Calculated properties

| compound | space group | method | E_form [eV per atom] | lab value |
|---|---|---|---|---|
| CaHF (calcium hydride fluoride) | P6̄2m | r²SCAN | -2.41 | - |
| Sn₂SbTe₂ | I4/mmm | r²SCAN | -0.17 | - |
| CaSc₂S₄ | P2₁/m | r²SCAN | -2.23 | - |
| MgZrPt | F4̄3m | GGA-PBEsol | -0.56 | - |
| BeSi₂CN₂ | Cm | r²SCAN | -0.92 | - |
| Mg₆Ga₂Sn | P6̄2m | r²SCAN | -0.11 | - |
| 2H-MoSe2 | P63/mmc | rev-vdW-DF2 | -0.68 | formation enthalpy -234.4 kJ/mol (298 K, fluorine combustion calorimetry) |
| NaLiCO₃ (lithium sodium carbonate) | P6̄c2 | HSE06+D3 | -1.92 | - |
| Na3MoO3F3 | R3 | r2SCAN+rVV10 | -2.66 | - |
| Ca2BCF3 | P4/nbm | r2SCAN+rVV10 | -2.91 | - |
| Pb₂GaNbO₆ | Cmc2₁ | r²SCAN | -2.05 | - |
| BaMo₂P₂ | I4/mmm | GGA-PBEsol | -0.70 | - |
| CoTh₂N₃ | Immm | r²SCAN | -1.43 | - |
| LuAu4Al4 | P4/mmm | GGA-PBE | -0.47 | - |
| ScMgB₂N | R3m | r²SCAN | -0.90 | - |
| LiV₂Os | Fm3̄m | r²SCAN | -0.02 | - |
| CsTlTi2O5 | Cm | r²SCAN | -2.68 | - |
| alpha-cesium perrhenate | - | r²SCAN | -2.05 | CsReO4 (Pnma): formation enthalpy -1076 kJ/mol, or -1.859 eV/atom (298 K) |
| SnH2B2O5 | Cm | r2SCAN+rVV10 | -1.89 | - |
| KNaTi₂O₅ | Cm | r²SCAN | -2.88 | - |
| Li₄Ba | I4/mmm | r²SCAN | 0.04 | - |
| Th₂AsS | P6₃/mmc | r²SCAN | -1.74 | - |
| CsBaAuHg₃ | P3m1 | GGA-PBEsol | -0.41 | - |
| SrPd₂Si₂ | I4/mmm | r²SCAN | -0.76 | - |
| LaNbO₄ (lanthanum niobate) | I4₁/a | PBE0 | -3.30 | - |
| PbP | P6̄m2 | r²SCAN | 0.00 | - |
| MgSeO₄ (magnesium selenate) | Cmmm | r²SCAN | -1.30 | MgSeO4 (phase not stated): formation enthalpy -968.51 kJ/mol (298 K) |
| Rb₂W₄O₁₃ | P2 | r²SCAN | -2.36 | - |
| Na₂TlSbSe₃ | P2₁3 | r2SCAN+rVV10 | -0.81 | - |
| NaAuSb₂I₈ | C2/m | r²SCAN | -0.50 | - |
| MgGeO₃ (magnesium metagermanate) | R3c | r²SCAN | -2.27 | MgGeO3 (phase not stated): formation enthalpy -1208.3 kJ/mol (298 K) |
| Tl4SrV2O8 | I41/a | r2SCAN+rVV10 | -2.09 | - |